DFT results

We ran GW (G0W0 from PBE) on silica (I4_1/amd, No. 141) (pressure: 9 GPa) and found that its calculated E_gap is 9.59 eV. Measurements on SiO2 (quartz, P3121) at ambient pressure find a band gap of 9.0 eV (approximate). We ran optB88-vdW on CoNi3Ge2Si2 (Pm, No. 6) (remark: doubtful: it includes the strain energy of another functional's geometry) and found that its heat of formation is -0.35 eV/atom. When KCr3TaO9 (potassium chromium tantalum oxide) (Pmn2_1, No. 31) is calculated with PBE+U, the heat of formation is -2.36 eV/atom. When sodium ferrite (C2/m, No. 12) ([001] axis strained by +2%, remaining dimensions unchanged) is calculated with PET-OMat-S (machine-learned potential) (remark: doubtful), the E_strained − E_unstrained is 2.322 meV/atom and the applied uniaxial stress (σ > 0 for tension) is 3.311 GPa. When Fe2GaSb (P21) (-2.4% biaxial strain in the (001) plane) is calculated with GGA-PBEsol, the magnetic moment is 0.56 μB/atom. When NaSi2N3 (Cmc2_1, No. 36) (uniaxial [010] strain of -1.6%) is calculated with GGA-PBEsol, the static dielectric constant κ is 8.4. When ZnSeO3 (Pbca) (+0.75% uniaxial strain along [100]) is calculated with GGA-PBEsol, the largest Se–ligand distance in the first coordination shell is 1.757 angstrom and the average lateral strain is -0.175 %. When a nanosheet of Ge4P2BrCl (εyy = +6%, other strain components zero, y in-plane and ⊥ shortest lattice vector) is calculated with GGA-PBEsol, the electron effective mass m* is 0.46 m₀. We ran GGA-PBEsol on a nanosheet of WMoS3Se (remark: doubtful) and found that its VBM depth below vacuum is 5.86 eV. When HfZrNbN3 (hafnium zirconium niobium nitride) (I4mm, No. 107) is calculated with r²SCAN, the average volume per atom is 11.5 A^3/atom. We ran PET-OMat-S (machine-learned potential) on B6N5As (R32, No. 155) (remark: doubtful: it includes the strain energy of another functional's geometry) and found that its heat of formation is -0.68 eV/atom. We ran optB88-vdW on 2H-CuAlO2 (P63/mmc) and found that its wavenumber of the lowest-lying optical phonon at the Brillouin zone centre (negative if imaginary) is 73.58 cm^-1. We ran BLYP on Nb4CN3 (Cm, No. 8) and found that its density of states within about 0.4 eV of the Fermi energy is 0.340 states/eV per atom. When the Y-Mn-Ga compound Y8MnGa3 (P6_3mc, No. 186) is calculated with GGA-PBE, the largest atomic spin magnetic moment is 2.120 μB. When Zn2SnSiO6 (R3, No. 146) is calculated with GGA-PBEsol, the calculated E_gap is 2.02 eV. When lanthanum lutetium oxide (C2/m, No. 12) is calculated with r2SCAN+D3(BJ) (remark: doubtful: it includes the strain energy of another functional's geometry), the heat of formation is -3.79 eV/atom.